DFT results

At the TM level, Cd substituting for Al (Cd_Al) in AlAu (Cmcm) (1 of 12 replaced) shows a density of states within about 0.4 eV of the Fermi level of 0.272 states/eV per atom.
According to hybrid DFT (HSE06), the (110) surface of Mo₃Nb₂Ti (Amm2) (7.8-Å-thick slab) has a work function of 3.7 eV.